Simulation summary

HfCp(NMe2)3 adsorbed on bare Ir(111), coverage 0.98 per nm², intact by vdW-DF2 -> min. d(Hf–Ir), adsorbate Hf to surface Ir 2.94 Å